First-principles data

When the (011) surface of Ni5Ge3 (C2/c) (no spin) is calculated with r²SCAN, the work function is 4.84 eV.